DFT results

Compound; Space group; Case; Functional; Remark; Result
hexagonal Y6NiSi2 (yttrium nickel silicide); P-62m, No. 189; -; r²SCAN; -; formation energy -0.47 eV per atom
monoclinic intermetallic Ta4Mo3; C2/m, No. 12; (100) face, 15.2-Å-thick slab; r²SCAN; -; work function 4.11 eV
trigonal As3B4Ga2Sb3; P3m1, No. 156; beryllium incorporated on the boron sublattice (site 3 of 4), 1 out of 12; r²SCAN; -; theoretical gap between filled and empty levels 0.000 eV
tetragonal TaP (tantalum phosphide); I4_1md, No. 109; boron incorporated on the phosphorus sublattice, 1 out of 18; rMS-RPBEl; doubtful: it includes the strain energy of another functional's geometry; substitution energy 2.09 eV
cubic intermetallic SrMgLaIn; F-43m, No. 216; neutral antisite magnesium on the lanthanum sublattice, 32-atom simulation cell, with respect to the elemental phases; r²SCAN; -; formation energy 0.86 eV
orthorhombic W2TiMoSe8 (tungsten titanium molybdenum selenide); Pmm2, No. 25; bromine incorporated on the selenium sublattice (next to 1 Mo and 2 W), 1 out of 16; rVV10; -; density of states within about 0.4 eV of the Fermi level 0.421 states/eV per atom
hexagonal intermetallic LaRhGa; P6_3/mmc, No. 194; -; GGA-PBEsol; -; formation energy -0.74 eV per atom
monoclinic Mo2SSe2Te; Cm, No. 8; -; r2SCAN+D3(BJ); -; volume 21.3 Å³ per atom
monoclinic Ag2BrCl3; Pm, No. 6; ultrathin sheet, 1 monolayer; LDA; doubtful; work function 7.00 eV
FeRhCoGa; F-43m; (110) surface, 6.2 Å film; r²SCAN; -; surface energy 2.09 J/m²
Ca2PN3; Cmce; -; TM; doubtful: it includes the strain energy of another functional's geometry; formation energy -1.22 eV per atom
L12 Co3Ta; Pm-3m, No. 221; lithium incorporated on the cobalt sublattice, 1 out of 24; r²SCAN; -; density of states within about 0.4 eV of the Fermi level 0.841 states/eV per atom
tetragonal intermetallic Pt2AgZn2; P4/mbm, No. 127; -; HSE; -; density of states within about 0.2 eV of the Fermi level 0.217 states/eV per atom
tetragonal intermetallic Mg3Sc4Ru; P4/mmm, No. 123; -; PET-OMat-S (machine-learned potential); -; "shear modulus (Hill average) 31.00 GPa; Young's modulus (Hill average) 78.77 GPa; elastic constant C11 120.6 GPa; elastic constant C12 23.56 GPa; elastic constant C13 45.21 GPa; elastic constant C33 61.53 GPa"
La2H5; I41/amd; neutral C interstitial, 28-atom cell, H-rich; SevenNet-l3i5 (machine-learned potential); -; formation energy 1.24 eV
TiAuZn2; Fm-3m; -; PET-OMAD-S (machine-learned potential); -; "longitudinal speed of sound in a polycrystal 4.300 km/s; transverse speed of sound in a polycrystal 2.094 km/s; elastic Debye temperature 285.8 K"
intermetallic PdNi2Zn3; -; (110) slab, ca. 8 Å thick, outermost nickel exchanged for platinum; LDA; -; work function 4.85 eV
In2Al3P5; Cm; neutral In-on-P antisite (site 5 of 5), 30-atom cell; N12; doubtful: the moment doesn't fit the electron count, so bands are partly filled on this k-mesh; "net spin moment of the cell 0.549 μB; largest spin moment on one atom 0.086 μB"
orthorhombic intermetallic TaNbPd4; Cmmm, No. 65; -; HSE; -; "density of states within about 0.4 eV of the Fermi level 0.367 states/eV per atom; energy of mixing from TaPd2 and NbPd2 in the I4/mmm structure -0.806 meV/atom"
TaMoIr2Co4; Amm2; neutral Ta vacancy, 32-atom cell; GGA-PBEsol; doubtful; "density of states within about 0.4 eV of the Fermi level 0.991 states/eV per atom; largest spin moment on one atom 1.089 μB"
cubic intermetallic Ti2Co; Fd-3m, No. 227; tungsten incorporated on the titanium sublattice (6-fold site), 1 out of 16; r2SCAN+SOC; -; density of states within about 0.4 eV of the Fermi level 1.129 states/eV per atom
monoclinic intermetallic Au5Zn2Al2; C2/m, No. 12; -; rev-vdW-DF2; -; density of states within about 0.2 eV of the Fermi level 0.255 states/eV per atom
InGaSe2; Pmma; sheet, 2 layers; r2SCAN+D3(BJ); -; electron affinity 4.12 eV
monoclinic MoVPt2Se8 (molybdenum vanadium platinum selenide); P2, No. 3; -; rev-vdW-DF2; -; formation energy -0.43 eV per atom